| Compound | Theory | Result |
|---|---|---|
| cubic BAs(111)B covered by hexagonal Zr(0001), fit 2 | r2SCAN+rVV10 | shortest nearest-neighbor distance across the interface 2.27 Å; dipole potential step across the interface -0.235 eV |
| In₀.₅Ga₀.₅As₀.₉₃₇₅P₀.₀₆₂₅/Al₀.₅In₀.₅As interface, strained to InP (001) | HSE06+SOC | conduction band lineup (second layer measured from the first layer) 0.478 eV; valence band lineup (first layer measured from the second layer) 0.253 eV; computed band gap E_g of the first layer 0.698 eV; computed band gap E_g of the second layer 1.43 eV |